Relaxed structures from a DFT study of Ag on Zn's site next to Si on Zn's site in ZnO (P63mc)

They can include metastable forms and reference structures, such as a clean host or a free molecule. Learned potentials proposed many of the starting structures, and made any amorphous part.

A periodic cell (AgO150SiZn148, charge +1), relaxed in r2SCAN:
300
Lattice="16.1778 0 0 -8.0889 14.0103 0 0 0 15.6339" pbc="T T T"
Zn 3.187 1.867 0.026
Zn 6.515 1.869 0.02
Zn 9.724 1.892 0.001
Zn 4.859 4.673 0.014
Zn 6.458 7.44 0.006
Zn -1.629 10.231 0.013
Zn 8.048 10.233 0.001
Zn -4.846 10.266 0.011
Zn 1.631 10.267 0.007
Ag -6.61 12.955 0.035
Si -3.161 13.052 0
Zn 0.056 13.126 0.034
Zn 3.204 13.084 -0.001
O -3.198 13.064 1.667
O 6.47 1.847 1.975
O -0.001 1.881 1.971
O 3.259 1.858 1.976
O 9.704 1.873 1.975
O 12.941 1.872 1.97
O -1.622 4.68 1.972
O 1.626 4.663 1.964
O 4.862 4.662 1.986
O 8.086 4.663 1.971
O 11.321 4.677 1.972
O -3.234 7.477 1.973
O -0.001 7.478 1.968
O 3.236 7.468 1.973
O 6.471 7.462 1.982
O 9.709 7.483 1.969
O -4.83 10.28 1.972
O -1.622 10.287 1.969
O 1.612 10.279 1.981
O 4.85 10.274 1.966
O 8.088 10.272 1.978
O -0.002 13.088 1.989
O 3.221 13.083 1.976
O 6.463 13.078 1.969
O -6.442 13.094 2.29
Zn 8.11 0.949 2.636
Zn 11.33 0.94 2.605
Zn 14.563 0.935 2.596
Zn 1.602 0.976 2.643
Zn 4.855 0.962 2.614
Zn -0.005 3.747 2.597
Zn 3.237 3.745 2.612
Zn 6.477 3.739 2.617
Zn 9.711 3.744 2.609
Zn 12.942 3.74 2.598
Zn -1.616 6.54 2.606
Zn 1.617 6.533 2.596
Zn 4.851 6.537 2.611
Zn 8.094 6.538 2.601
Zn 11.323 6.542 2.604
Zn -3.229 9.322 2.625
Zn 0.009 9.331 2.614
Zn 3.239 9.337 2.599
Zn 6.465 9.336 2.6
Zn 9.702 9.346 2.607
Zn -4.861 12.104 2.637
Zn -1.563 12.117 2.623
Zn 1.631 12.137 2.625
Zn 4.848 12.142 2.595
Zn 8.07 12.141 2.621
O 4.862 0.906 4.558
O 8.087 0.933 4.598
O 11.317 0.936 4.58
O 14.559 0.938 4.576
O 1.626 0.969 4.627
O -0.001 3.746 4.575
O 3.245 3.732 4.583
O 6.471 3.724 4.587
O 9.704 3.736 4.584
O 12.94 3.742 4.575
O -1.617 6.547 4.581
O 1.616 6.538 4.573
O 4.851 6.533 4.585
O 8.093 6.534 4.577
O 11.327 6.544 4.58
O -3.227 9.342 4.589
O -0.006 9.348 4.584
O 3.23 9.339 4.576
O 6.469 9.334 4.577
O 9.717 9.346 4.581
O -4.795 12.135 4.597
O 1.607 12.142 4.593
O 4.843 12.144 4.573
O 8.072 12.13 4.613
O -1.626 12.153 4.562
Zn -0.01 1.881 5.217
Zn 3.25 1.872 5.23
Zn 6.471 1.866 5.228
Zn 9.711 1.874 5.225
Zn 12.94 1.873 5.199
Zn -1.62 4.675 5.204
Zn 1.62 4.669 5.206
Zn 4.857 4.671 5.219
Zn 8.089 4.671 5.217
Zn 11.325 4.674 5.209
Zn -3.234 7.469 5.221
Zn 0.003 7.472 5.213
Zn 3.233 7.471 5.207
Zn 6.472 7.468 5.205
Zn 9.706 7.473 5.208
Zn -4.847 10.266 5.231
Zn -1.617 10.276 5.228
Zn 1.621 10.27 5.22
Zn 4.852 10.274 5.197
Zn 8.086 10.265 5.215
Zn -6.465 13.078 5.152
Zn 0.002 13.078 5.232
Zn 3.234 13.079 5.21
Zn 6.461 13.08 5.207
Zn -3.221 13.077 5.273
O 0 1.874 7.194
O 3.251 1.866 7.202
O 6.471 1.864 7.199
O 9.701 1.868 7.199
O 12.934 1.874 7.175
O -1.619 4.675 7.181
O 1.622 4.671 7.182
O 4.856 4.665 7.194
O 8.086 4.668 7.192
O 11.323 4.674 7.185
O -3.235 7.48 7.198
O 0.001 7.476 7.19
O 3.234 7.47 7.184
O 6.471 7.466 7.181
O 9.707 7.471 7.184
O -4.846 10.273 7.202
O -1.617 10.28 7.2
O 1.614 10.275 7.196
O 4.848 10.271 7.173
O 8.091 10.266 7.193
O -6.461 13.074 7.155
O -3.224 13.078 7.232
O -0.006 13.076 7.203
O 3.227 13.078 7.186
O 6.464 13.078 7.185
Zn 1.617 0.926 7.797
Zn 4.858 0.942 7.847
Zn 8.09 0.935 7.835
Zn 11.328 0.935 7.814
Zn 14.553 0.939 7.796
Zn 0 3.743 7.809
Zn 3.233 3.739 7.821
Zn 6.472 3.737 7.827
Zn 9.708 3.741 7.818
Zn 12.943 3.739 7.809
Zn -1.616 6.538 7.816
Zn 1.619 6.537 7.816
Zn 4.853 6.538 7.812
Zn 8.088 6.54 7.815
Zn 11.323 6.539 7.816
Zn -3.233 9.341 7.839
Zn 0.001 9.337 7.828
Zn 3.237 9.337 7.813
Zn 6.464 9.337 7.799
Zn 9.709 9.335 7.816
Zn -4.867 12.143 7.819
Zn 1.621 12.141 7.824
Zn 4.848 12.137 7.8
Zn 8.094 12.148 7.784
Zn -1.607 12.135 7.852
O 1.62 0.93 9.785
O 4.86 0.937 9.824
O 8.086 0.934 9.819
O 11.324 0.934 9.791
O 14.551 0.942 9.769
O 0.001 3.745 9.785
O 3.234 3.734 9.799
O 6.472 3.731 9.809
O 9.706 3.74 9.796
O 12.941 3.74 9.787
O -1.618 6.541 9.795
O 1.618 6.536 9.794
O 4.851 6.534 9.79
O 8.089 6.539 9.793
O 11.323 6.542 9.794
O -3.234 9.349 9.821
O -0.004 9.341 9.809
O 3.234 9.337 9.791
O 6.46 9.333 9.774
O 9.718 9.337 9.793
O -4.858 12.141 9.803
O -1.609 12.137 9.832
O 1.614 12.143 9.805
O 4.841 12.134 9.775
O 8.089 12.144 9.771
Zn -0.009 1.871 10.39
Zn 3.226 1.871 10.418
Zn 6.476 1.875 10.445
Zn 9.717 1.875 10.416
Zn 12.943 1.873 10.416
Zn -1.618 4.669 10.417
Zn 1.614 4.669 10.424
Zn 4.85 4.672 10.421
Zn 8.09 4.676 10.422
Zn 11.328 4.673 10.417
Zn -3.236 7.467 10.419
Zn 0.003 7.465 10.422
Zn 3.237 7.47 10.418
Zn 6.468 7.473 10.416
Zn 9.704 7.472 10.423
Zn -4.861 10.275 10.437
Zn -1.613 10.265 10.447
Zn 1.625 10.271 10.42
Zn 4.854 10.273 10.417
Zn 8.081 10.267 10.377
Zn -6.484 13.076 10.415
Zn -3.241 13.071 10.399
Zn 0.012 13.079 10.439
Zn 3.242 13.078 10.417
Zn 6.459 13.081 10.374
O 8.083 10.243 12.345
O 6.44 13.095 12.342
O -0.017 1.872 12.362
O 3.257 1.855 12.408
O 6.462 1.857 12.446
O 9.71 1.875 12.398
O 12.936 1.877 12.393
O -1.619 4.674 12.394
O 1.62 4.659 12.405
O 4.85 4.664 12.4
O 8.085 4.669 12.404
O 11.325 4.677 12.396
O -3.235 7.477 12.4
O 0.002 7.472 12.404
O 3.233 7.468 12.397
O 6.467 7.464 12.392
O 9.707 7.476 12.404
O -4.856 10.298 12.433
O -1.617 10.289 12.449
O 1.62 10.272 12.401
O 4.854 10.275 12.394
O -6.471 13.064 12.408
O -3.229 13.072 12.396
O -0.007 13.075 12.438
O 3.227 13.08 12.396
Zn 1.592 0.941 13.003
Zn 4.847 0.918 12.976
Zn 8.112 0.946 13.021
Zn 11.332 0.936 13.021
Zn 14.556 0.932 13.011
Zn -0.007 3.725 13.026
Zn 3.234 3.73 13.029
Zn 6.467 3.75 13.024
Zn 9.712 3.745 13.019
Zn 12.944 3.74 13.023
Zn -1.618 6.534 13.022
Zn 1.62 6.529 13.024
Zn 4.851 6.537 13.02
Zn 8.084 6.544 13.021
Zn 11.323 6.54 13.023
Zn -3.247 9.331 13.026
Zn 0.016 9.331 13.025
Zn 3.246 9.336 13.023
Zn 6.472 9.338 13.024
Zn 9.687 9.347 13.015
Zn 1.635 12.133 13.022
Zn 4.858 12.146 13.023
Zn 8.044 12.123 12.952
Zn -4.859 12.164 13.012
Zn -1.62 12.151 12.982
O 1.622 1.112 14.921
O 7.781 11.965 14.852
O 8.093 0.941 15.005
O 11.313 0.938 15.001
O 14.544 0.937 14.992
O 3.276 3.711 15.011
O 6.457 3.694 15.011
O 9.701 3.745 14.999
O 12.933 3.747 15.002
O -0.014 3.76 15
O 1.618 6.53 15.004
O 4.844 6.516 14.999
O 8.091 6.532 15.004
O -1.619 6.555 15.001
O 11.319 6.551 15.002
O -3.232 9.346 15.007
O 3.224 9.331 15.002
O 6.436 9.279 14.997
O -0.016 9.371 15.01
O 9.726 9.375 15.003
O 1.571 12.135 15.005
O 4.776 12.135 14.995
O -4.39 12.173 15.026
O 4.89 0.618 15.104
O -1.763 12.305 15.121
Zn -0.013 1.871 15.621
Zn 12.938 1.876 15.625
Zn 1.625 4.649 15.614
Zn -1.624 4.682 15.627
Zn 8.084 4.668 15.629
Zn 11.32 4.682 15.629
Zn -3.239 7.464 15.631
Zn 0.006 7.471 15.624
Zn 3.237 7.465 15.629
Zn 9.701 7.486 15.624
Zn 4.857 10.272 15.615
Zn 6.412 13.078 15.621
